Computed values

At the optB88-vdW level, Zn<sub>3</sub>Hf in Pm-3m (remark: without LO-TO splitting) shows a highest-frequency Γ mode without LO–TO splitting of 184 cm⁻¹.
According to TM, LaPdGe2Si in I4mm has an E<sub>f</sub> of -0.79 eV per atom.